| Formula | Symmetry | Case | Functional | Remark | Result |
|---|---|---|---|---|---|
| epitaxial Cu strained to the in-plane lattice of Ni(110) | - | - | r2SCAN+rVV10 | this method missed its lab check on wetting; the program warned about an electronic state | energy per atom to add monolayer 1 from the unstrained bulk metal (negative if it wets) -0.22 eV; energy per atom to add monolayer 2 from the unstrained bulk metal -0.04 eV; change in surface energy from the first monolayer, against the bulk metal -0.42 J/m²; binding energy per atom of the first monolayer against free atoms (positive if bound) 4.36 eV; energy per atom to bury the first monolayer under the substrate's top layer 0.37 eV |
| gaseous SiF2(NHMe) | - | name: difluoro(methylamido)silicon | binary-encounter-Bethe (BEB) theory on Hartree-Fock orbitals with an ωB97M-V threshold | not checked against measurements | peak total electron-impact ionization cross section 9.04 Å²; electron energy at the peak of the ionization cross section 90 eV |
| gas-phase reaction HfF4(PH3) → HfF4 + PH3 | - | - | a collision-limit estimate on r2SCAN-D4//PBE0-D3(BJ) | not checked against measurements | log10 of an upper bound on the high-pressure rate constant in s⁻¹ (200 °C) 12.0; log10 of an upper bound on the high-pressure rate constant in s⁻¹ (300 °C) 12.8 |
| reaction of HF with SiH(GeH3)(SiH3)–GeH3 (model compound for SiGe) that cleaves the Si–Ge linkage in aqueous solution | - | 3 additional explicit water molecules, 1 M etchant, associative mechanism | PBE0-D3(BJ)/SMD//B3LYP-D4 | this method missed its lab check; the change with temperature is unreliable; ωB97M-V's barriers for Ge and SiGe are far above those from measured etch rates | log10 of the Eyring rate per bond in s⁻¹ (80 °C, 1 mol/L of etchant) -5.1 |
| Be-Sn co-doped wurtzite AlN with 25% Be and 25% Sn on the cation sites | - | cell and ions relaxed to zero stress, one Al24Be12Sn12N48 SQS cell, single ferroelectric domain | HSE06 hybrid DFT | not checked against measurements | piezoelectric constant e33 1.60 C/m²; piezoelectric constant e31 -0.52 C/m²; piezoelectric constant e15 -0.21 C/m²; piezoelectric constant e31,f of a clamped film -1.04 C/m² |
| (101) surface of α-cristobalite SiO2 with a single-silanol density of 4.9 nm⁻² | - | O atom (in a molecule with no bond to the surface; bonded to C; accepting 2 H bonds from O) of intact adsorbed benzaldehyde, adsorption density 0.61 nm⁻² | HSE06 ΔSCF on r2SCAN+rVV10 geometries | not checked against measurements | core-level O 1s binding-energy shift (relative to O bonded to C in gaseous benzaldehyde) 0.55 eV |
| bare Ru(0001) surface | - | Ti atom (bonded to 4 N, and to Ru of the surface) of intact adsorbed Ti(NMe2)4, adsorption density 0.99 nm⁻² | r2SCAN+rVV10 | - | shortest bond length Ti-N 1.98 Å; longest bond length Ti-N 2.07 Å; bond length Ti-Ru (to the surface) 2.77 Å; height above the adsorbate-free surface's top heavy atom 2.4 Å |
| amorphous InGaZnO_x (In/Ga/Zn molar ratio 1/3/2) | - | O atom (bonded to 1 In, 1 Ga and 1 Zn; 2.56 Å from the defect) at an O vacancy holding one H (charge +1; as H on metal; the missing O was bonded to 1 Ga and 3 Zn; nearest metals Ga at 1.7 Å, Zn at 2.1 Å, Zn at 2.1 Å, Zn at 2.3 Å and Ga at 3.0 Å) | r2SCAN meta-GGA | not checked against measurements; a learned potential made the glass; without the cell's charged background, about 0.2 eV higher per unit of positive charge; with the core hole its sign may differ | initial-state O 1s binding-energy shift (relative to its element's mean in the defect-free film) -0.28 eV; initial-state O 1s binding-energy shift (relative to the same atom without the defect) 0.36 eV |
| AlN(0001) surface terminated by NH2 on three quarters of the top Al and by NH3 on the remaining quarter | - | reaction N-H* + MoO2Br2 → N-MoO2Br* + HBr, 1.00 nm² supercell | HSE06-D3(BJ)//r2SCAN+rVV10 | not checked against measurements; the adsorbed by-product has given its proton to another atom; the polar slab has an unscreened field | reaction energy (from the separated reactants to the adsorbed products) -0.70 eV; desorption energy of the gaseous product 0.77 eV |
| amorphous MoO3 with 4.1 × 10¹⁴ OH/cm² (model of Mo native oxide) | - | reaction OH* + BuPO3H2 → O2P(OH)Bu* + H2O (BuPO3H2 = butylphosphonic acid), at a gas pressure of 10 Pa, in a 1.46 nm² simulation cell | transition-state theory on rev-vdW-DF2//r2SCAN+rVV10 | not checked against measurements; one patch of a glass that a learned potential made; the path is probably at a poor site | Arrhenius activation energy of desorption of the gaseous product (250 °C) 1.00 eV; log10 of the rate constant of desorption of the gaseous product in s⁻¹ (250 °C) 7.4 |
| Pca2_1 ZrO2 (101) slab in vacuum (8 cation layers) | - | polar axis c, with 1 × (3 O replaced by 2 N) on each face per 37 Å² cell, faces named by its polarization as cut | r2SCAN+rVV10 | not checked against measurements; the film left that phase as it relaxed, and what it became depends on the search | mean cation Bader charge in cation layer 1 (counted from the polarization's positive face) 2.47 e; mean cation Bader charge in cation layer 2 (counted from the polarization's positive face) 2.57 e; mean cation Bader charge in cation layer 3 (counted from the polarization's positive face) 2.67 e; mean cation Bader charge in cation layer 4 (counted from the polarization's positive face) 2.68 e; mean cation Bader charge in cation layer 5 (counted from the polarization's positive face) 2.68 e; mean cation Bader charge in cation layer 6 (counted from the polarization's positive face) 2.66 e |
| the gas-phase reaction Ti(NEt2)4 + NH3 → Ti(NH2)(NEt2)3 + HNEt2 | - | - | transition-state theory on PBE0-D3(BJ) | not checked against measurements; the barrier from the reactants' complex may be much higher | log10 of the rate per molecule in s⁻¹ under 100 Pa of the co-reactant (200 °C) -5.6; log10 of the rate per molecule in s⁻¹ under 100 Pa of the co-reactant (300 °C) -4.4; log10 of the rate per molecule in s⁻¹ under 100 Pa of the co-reactant (400 °C) -3.4 |
| diamond cubic Si | Fd-3m | defect pair of a N interstitial and a substitutional As dopant, charge +1, spin 1/2, about C1 symmetry, nucleus: As with 4 Si at 2.40 to 2.42 Å, part of the defect, 4.57 Å from the atom with the most spin | DD-PBE0 on HSE06 geometries | this charge is never the stable one; rough, as it's sensitive to the k-mesh; the isotropic part lacks core polarization | isotropic ⁷⁵As hyperfine coupling a 1.13 MHz; axial ⁷⁵As hyperfine coupling b (A∥ = a + 2b) 2.04 MHz |
| Ca-substituted polar orthorhombic Hf0.5Zr0.5O2 with Ca on 3.12% of cation sites and 1.56% of the O sites vacant to compensate it | - | (111) thin film under +3% epitaxial strain, equal biaxial, one Zr16Hf15CaO63 SQS supercell, single-domain, Cartesian 1 along the longest lattice vector of the polar cell, 3 along +P with fluorite as the zero of polarization | DFT (PBEsol) | not checked against measurements | elastic constant C44 65 GPa; elastic constant C55 39 GPa; elastic constant C66 77 GPa |
| aqueous conversion of [Ca(HO2)(H2O)6]⁺ (dodecahedral, singlet, ligand bound by 1 O and 1 OH, protonated at coordinated O) to [Ca(HO2)(H2O)7]⁺ (dodecahedral, singlet, ligand bound by 1 OH, protonated at coordinated O) | - | balanced by liquid water; ligand, in any protonation state: peroxide | ωB97M-V/SMD//B3LYP-D4 with 12 explicit outer waters and a learned potential's vibrations | not checked against measurements; unsure by about 10 kJ/mol | standard Gibbs energy change at 25 °C 12.0 kJ/mol |
| gas-phase dissociative electron attachment e⁻ + Zn(NMe2) → Zn + NMe2⁻ | - | - | B2GP-PLYP-D3(BJ)//ωB97X-D3(BJ) | not checked against measurements | thermochemical threshold energy at 0 K -0.03 eV |
| the gas-phase ion-pair formation e⁻ + NHBr2 → NBr2⁺ + H⁻ + e⁻ | - | - | B2GP-PLYP-D3(BJ)//ωB97X-D3(BJ) | not checked against measurements | thermochemical threshold energy at 0 K 12.39 eV |
| monoclinic ZrO2, space group P21/c, doped with beryllium (6.25% of cation sites) and containing 3.12% compensating oxygen vacancies | - | zero stress, one Zr30Be2O62 special quasirandom structure (SQS) | r2SCAN+rVV10 | - | effective coordination number of Be 3.0; mean bond length of Be 1.559 Å; effective coordination number of Zr 6.6; mean bond length of Zr 2.135 Å; effective coordination number of O 3.1; mean bond length of O 2.081 Å |
| amorphous In-Zn oxide (In:Zn = 1:2) | - | O atom (neighbours Zn at 1.95 Å (which has 4 O), Zn at 1.96 Å (4 O), Zn at 2.06 Å (5 O), In at 2.08 Å (3 O); 4.86 Å from the defect) at an O vacancy holding one H (charge 0; as H on metal; the missing O was bonded to 3 Zn; nearest metals Zn at 1.6 Å, Zn at 1.7 Å, Zn at 2.8 Å, Zn at 3.1 Å and In at 3.2 Å) | LAK on r2SCAN geometries | not checked against measurements; a learned potential made the glass; this form is never the stable one in HSE06 | isotropic ¹⁷O hyperfine coupling -36.9 MHz; principal ¹⁷O hyperfine value (smallest in size) -24.0 MHz; principal ¹⁷O hyperfine value (middle in size) -24.3 MHz; principal ¹⁷O hyperfine value (largest in size) -62.5 MHz |
| clean (100) surface of TiN | - | reaction [C2H3O2]* + Mo(NtBu)2(NMe2)2 → NMe2* + [C2H3O2]Mo(NtBu)2(NMe2)* (Mo(NtBu)2(NMe2)2 = bis(tert-butylimido)bis(dimethylamido)molybdenum) at a full inhibitor layer of acetic acid (bound by AcOH → C2H3O2* + ½ H2; 5.6 per nm²), at a gas pressure of 10 Pa, in a 1.78 nm² simulation cell | transition-state theory on rev-vdW-DF2//r2SCAN+rVV10 | not checked against measurements; from a constrained structure, not a true saddle; its electronic state is in doubt; the final products' energy is unknown; with estimated vibrations | log10 of the net rate per site in s⁻¹, ignoring competing reactions (150 °C) -51.9; log10 of the net rate per site in s⁻¹, ignoring competing reactions (250 °C) -43.4; log10 of the net rate per site in s⁻¹, ignoring competing reactions (350 °C) -37.5 |
| gas-phase reaction SiF4(NHMe2) → SiF4 + HNMe2 | - | - | r2SCAN-D4//PBE0-D3(BJ) | not checked against measurements | bond dissociation enthalpy at 298 K 56.9 kJ/mol |
| BaPd2Sb2 | P4/nmm | r2SCAN structure | PBEsol + Boltzmann transport with a constant mean free path | the same calculation in r2SCAN missed its lab check; so anisotropic that a polycrystal's value can lie far from the mean | apparent carrier density from the size of the mean Hall coefficient at 295 K 3.18 ×10²² cm⁻³; Hall mobility at 295 K per nm of mean free path 1.11 cm²/(V s) |
| amorphous InGaZnO_x (In/Ga/Zn molar ratio 2/1/1) | - | In atom (bonded to 6 O at 2.06 to 2.21 Å), melt-quench model no. 4, without defects | HSE06 on r2SCAN geometries | such values missed their lab check, which had only other elements; a learned potential made the glass | quadrupole coupling C_Q of ¹¹⁵In -161 MHz |
| the reaction CH2OH* → CHOH* + H* on Al/Co-terminated CoAl(110) | - | - | harmonic transition-state theory on rev-vdW-DF2 | this method missed its lab check on barriers | log10 of the forward rate constant in s⁻¹ (200 °C) 12.2; log10 of the forward rate constant in s⁻¹ (300 °C) 12.4; log10 of the forward rate constant in s⁻¹ (400 °C) 12.6; log10 of the backward rate constant in s⁻¹ (300 °C, per site at unit coverages) 8.3 |
| perovskite SrTiO3 with 1 Sr replaced by Ba in a supercell of 4 formula units | - | (111) film at +2% biaxial strain, space group Pm, pseudocubic axes a ≤ b ≤ c | r2SCAN+rVV10 | not checked against measurements; for one orientation of the dopants | lattice constant a 3.962 Å; lattice constant b 3.969 Å; lattice constant c 3.969 Å; volume per formula unit 62.36 Å³; mean bond angle at the anions that join octahedra 172.4 degrees; largest deviation of a cell angle from 90° 1.1 degrees |
| gas-phase dissociative electron attachment e⁻ + TeMeBr → TeMe⁻ + Br | - | - | PBE0-D3(BJ)//ωB97X-D3(BJ) | not checked against measurements | thermochemical threshold energy at 0 K 0.60 eV |
| conversion of the ring species cyclo[C(CH2CH3)CHCH(O)CHCHCH]* to cyclo[C(CHCH3)CHCH(O)CHCHCH]* with release of H* onto Mo(111) | - | - | harmonic transition-state theory on r2SCAN+rVV10//rev-vdW-DF2 | the same calculation in rev-vdW-DF2 missed its lab check on barriers | log10 of the forward rate constant in s⁻¹ (200 °C) 10.9; log10 of the forward rate constant in s⁻¹ (300 °C) 11.2; log10 of the forward rate constant in s⁻¹ (400 °C) 11.5; log10 of the backward rate constant in s⁻¹ (300 °C, per site at unit coverages) 6.9 |
| the gas-phase dissociative ionization e⁻ + Me2S2 → CH3SSCH2⁺ (rearranged) + H + 2 e⁻ | - | parent molecule: dimethyl disulfide | B2GP-PLYP-D3(BJ)//ωB97X-D3(BJ) | not checked against measurements | thermochemical threshold energy at 0 K 10.76 eV |
| F-terminated β-Ga2O3(010) (11.6 F/nm²) | - | reaction Ga* + 3 F* + PMe3(g) → Ga vacancy + GaF3(PMe3)(g) at a top Ga atom (originally bonded to 3 F and 2 O), 1.37 nm² surface cell | ωB97M-V//r2SCAN+rVV10 | not checked against measurements; the surface is metastable, as it has a lower form | overall reaction energy per atom removed 3.21 eV |
| the gas-phase reaction GeMe3(OiPr) → GeHMe3 + Me2CO | - | - | ωB97M-V//PBE0-D3(BJ) | not checked against measurements | reaction enthalpy at 298 K 89.9 kJ/mol; Gibbs energy of reaction at 298 K and 1 bar 39 kJ/mol; Gibbs energy of reaction at 500 K and 1 bar 4 kJ/mol; Gibbs energy of reaction at 700 K and 1 bar -31 kJ/mol |
| hydroxylated (-111) surface of monoclinic HfO2 with 2.3 terminal and 2.3 bridging OH groups per nm² | - | C atom (in C6H18N3Zr; bonded to 3 H and N; one of 6 alike) of the adsorbed product of the step O-H* + Zr(NMe2)4 → O-Zr(NMe2)3* + HNMe2, adsorption density 0.76 nm⁻² | r2SCAN on r2SCAN+rVV10 geometries | the product may have lower forms | Bader charge of C (ground state) 0.40 e; Bader charge of C (with the core hole, counting its charge) -0.75 e; adsorbate's gain of Bader electrons with the core hole (which overstates the charge transfer) 0.15; range of the initial-state C 1s shifts over the like atoms (highest less lowest) 0.18 eV |
| Rh atom inserted into amorphous Zr41Si11N48 | - | relaxed from the largest voids, site-averaged | PBEsol on r2SCAN geometries | not checked against measurements; a learned potential made the glass | solution energy (against bulk Rh) -0.24 eV |